First-principles data

## Pd3Ni7 (C2/m)
DFT (PBEsol) results
volume: 11.8 Å³ per atom

## CaAg6Pb2 (P4/mmm)
MACE-MPA-0 (machine-learned potential) results
lowest optical phonon at the zone centre (negative if imaginary): 42.12 cm⁻¹

## PbB2HfO6 (R-3)
DFT (r2SCAN) results
hole mass (harmonic mean over directions): 1.818 m_e
shear modulus (Hill average): 50.53 GPa
Young's modulus (Hill average): 132.7 GPa
elastic constant C11: 268.5 GPa
elastic constant C12: 90.72 GPa

## Zn2Sn2SiO8 (C2/m)
MACE-MPA-0 (machine-learned potential) results
formation energy: -1.81 eV per atom

## Nb2MnIr3 (Cmmm), spins 120° spiral
DFT (PBEsol) results
density of states within about 0.4 eV of the Fermi level: 0.691 states/eV per atom
largest spin moment on one atom: 0.854 μB
energy relative to the parallel start: 31.97 meV per Mn atom

## YFe2 (Fd-3m)
PBEsol+SOC results
density of states within about 0.2 eV of the Fermi level: 0.944 states/eV per atom
largest spin moment on one atom: 1.694 μB
largest orbital moment on one atom, in size: 0.041 μB
expt.: ordered moment = 1.77 μB (MgCu2 type, for Fe)

## InAlPAs (P3m1)
SevenNet-0 (machine-learned potential) results
shear modulus (Hill average): 26.40 GPa
Young's modulus (Hill average): 69.80 GPa
elastic constant C11: 101.1 GPa
elastic constant C12: 50.45 GPa
elastic constant C13: 42.76 GPa
elastic constant C33: 113.6 GPa

## Cd2HgS2Te (Cm)
Stillinger-Weber (force field) results
bulk modulus: 55 GPa